First-principles data

Task: estimate the DFT (r2SCAN) result for HfCuGeSi (space group P4/nmm).
Answer: calculated band gap 0.0 eV

Task: estimate the TASK result for orthorhombic Sb4Se3 (space group Pnma) (at 1 GPa).
Answer: calculated band gap 1.5 eV

Task: estimate the PBE0 result for trigonal Y2CF2 (space group P-3m1).
Answer: calculated band gap 2.6 eV

Q: What does hybrid DFT (HSE06) give for TiSi2C3 (space group P3m1) (at 20 GPa)?
A: The calculated band gap is 2.0 eV.

Task: estimate the N12-SX result for orthorhombic Sr2HfO4 (space group Pbam) (+3% biaxial strain in the (001) plane).
Answer: calculated band gap 5.2 eV

Task: estimate the r²SCAN+rVV10 result for Y4RuCo (space group I422) (on the lattice of Sc4RuCo).
Answer: calculated band gap 0.0 eV

Q: What does hybrid DFT (HSE06) give for rhombohedral HfTiCN (space group R3m)?
A: The calculated band gap is 0.0 eV.

Q: What does HISS give for orthorhombic Ag2SiSTe2 (space group Cmc2_1)?
A: The calculated band gap is 1.7 eV.

Task: estimate the DFT (r2SCAN) result for Cu2HgSnSe2Te2 (space group Fmm2).
Answer: calculated band gap 0.0 eV

Q: What does r²SCAN+rVV10 give for monoclinic CdZnAl2In2O8 (space group Cm)?
A: The calculated band gap is 1.9 eV.

Q: What does HISS give for tetragonal MgYSn2 (space group I4/mmm)?
A: The calculated band gap is 0.0 eV.

Q: What does evGW0@r²SCAN give for hexagonal KCuTe (space group P-6m2)?
A: The calculated band gap is 1.5 eV.

Task: estimate the hybrid DFT (HSE06) result for thortveitite-type indium germanate (+0.5% biaxial strain in the (001) plane).
Answer: calculated band gap 3.8 eV
In experiments on unstrained In2Ge2O7 (C2/m), the band gap is 4.43 eV.

Q: What does HLE17 give for trigonal zinc titanium nitride (space group P3m1) (on the lattice of ZnHfN2)?
A: The calculated band gap is 1.2 eV.

Task: estimate the r²SCAN+D3(BJ)-ATM result for trigonal YTi2N3 (space group P-3m1).
Answer: calculated band gap 0.0 eV

Task: estimate the DFT (r2SCAN) result for monoclinic ZnInAl3 (space group Cm).
Answer: calculated band gap 0.0 eV